* Ce2TeI2, sheet: PBE+D3(BJ) density of electronic states g(E) within roughly 0.2 eV on either side of the Fermi level 2.595 states/eV per atom, spin polarization ratio near the Fermi energy 81.12 %, maximum site-projected spin moment 1.036 μB
* HfScN2 (space group P4/mmm), SL with (m, n) = (1, 1): DFT (r2SCAN) K_0 252 GPa
* InS, freestanding sheet, bilayer, parallel stacking, S over S: PBE+D3(BJ) VBM depth below vacuum 6.20 eV
* BiInSeTe2, freestanding sheet: PBE+D3(BJ) unit cell dimension a 4.218 Å, average nearest-neighbour interatomic distance 2.958 Å, thickness between the outermost atoms 6.949 Å
* CdHgZn2Se2Te2 (space group Pc), SL with (m, n) = (2, 2): Stillinger-Weber (force field) K_0 54 GPa
* WVSeSTe2 (space group P3m1), SL with (m, n) = (2, 2): PBE+D3(BJ) net magnetization 0.13 μB per atom
* InGaTe2, freestanding sheet, bilayer, parallel stacking, Te over Te: HSE06@PBE (remark: doubtful) VBM depth below vacuum 5.46 eV
* InTe, freestanding sheet: PBE+D3(BJ) VBM depth below vacuum 5.46 eV
* NbWS4 (space group P-6m2): PW91 (remark: doubtful) density of electronic states g(E) within roughly 0.4 eV on either side of the Fermi level 0.357 states/eV per atom
* CuAgAl2Se4 (space group Pc), SL with (m, n) = (2, 2): DFT (PBE) density 4.739 g cm⁻³, average nearest-neighbour interatomic distance 2.450 Å, unit cell dimension a 6.964 Å, length of lattice vector b 8.236 Å, c 6.932 Å, conventional unit-cell parameter β 107.4 °
* Y2AlN3 (space group Immm): DFT (LDA) (remark: doubtful: it includes the strain energy of another functional's geometry) E_f -1.65 eV atom⁻¹
* B2 CsBr: DFT (PBEsol) volume per atom 38.3 Å³/atom
* Zr2TaNbC2N2 (space group Pm), SL with (m, n) = (1, 1): DFT (r2SCAN) calculated energy gap 0.00 eV
* Ta2NbCrP4 (space group Pmn21), SL with (m, n) = (2, 2): DFT (PBE) density of electronic states g(E) within roughly 0.4 eV on either side of the Fermi level 0.388 states/eV per atom
* GaS, freestanding sheet, two monolayers stacked with a 180° twist, sulfur over hollow sites: DFT (LDA) VBM depth below vacuum 6.14 eV
* Cs2Pb2Br3Cl3 (space group R-3m), SL with (m, n) = (2, 2): DFT (PBEsol) E_f -1.48 eV atom⁻¹
* CeYCu2Zn2P4 (space group Pm), SL with (m, n) = (1, 1): DFT (PBE) E_f -0.77 eV atom⁻¹
* BiSbSe2Te, freestanding sheet, bilayer, one layer rotated by 180°, Se directly above Te: PBE+D3(BJ) conduction band minimum below the vacuum level 4.66 eV
* BaFCl (space group P4/nmm): GLLB-SC electron band mass 0.55 mₑ
* MnBi2Te4, freestanding sheet, two stacked monolayers, same orientation, tellurium above deeper-lying tellurium: vdW-DF-cx net magnetization 0.71 μB per atom
* Cd2ZnSeSTe (space group Pmm2), SL with (m, n) = (1, 1): DFT (PBE) direction-averaged hole mass m_h (harmonic mean) 0.166 mₑ
* Sb2SeTe2, freestanding sheet, two monolayers in the same orientation, selenium above tellurium: PBE+D3(BJ) unit cell dimension a 4.156 Å, average nearest-neighbour interatomic distance 2.947 Å, thickness between the outermost atoms 18.14 Å, vertical separation of the two layer centers 10.85 Å
* In4AsPSb2 (space group P-42m), 1 + 1 superlattice: DFT (PBEsol) volume per atom 30.6 Å³/atom
* HgMgSe2 (space group P63mc): DFT (r2SCAN) direction-averaged hole mass m_h (harmonic mean) 0.217 mₑ
* C, sheet, two layers, parallel, C over C: rev-vdW-DF2 (remark: doubtful) electron work function 4.43 eV
* ZrSSe, freestanding sheet, two monolayers in the same orientation, sulfur above selenium: HSE06@PBE (remark: doubtful) conduction band minimum below the vacuum level 4.89 eV
* SnS2, sheet, two layers, turned 180°, S over Sn: DFT (LDA) binding energy per unit area between the two layers 0.219 J m⁻²
* WSeTe, freestanding sheet, two monolayers in the same orientation, tellurium above selenium: rev-vdW-DF2 (remark: doubtful) conduction band minimum below the vacuum level 4.67 eV
* Bi2Te2S, sheet, two layers, turned 180°, Te over S: PET-MAD-S 1.6+D3(BJ) (machine-learned potential) binding energy per unit area between the two layers 0.315 J m⁻²
* PtPdTe2S2 (space group Pm): optB88-vdW E_f -0.32 eV atom⁻¹
* MnCoNi (space group I4mm): PET-OMat-S (machine-learned potential) volume per atom 10.6 Å³/atom
* Cs2Cd2Br3Cl3 (space group R-3m), SL with (m, n) = (1, 1): PBEsol+D3(BJ) direction-averaged hole mass m_h (harmonic mean) 0.583 mₑ